r2SCAN+rVV10 run on one Na atom on free-standing graphene with a divacancy whose 4 rim atoms are replaced by N and O in turn, at the transition state for passing through finished: nearest-neighbour Na–C distance = 2.61 angstrom, sheet distortion energy (E_dist) = 0.59 eV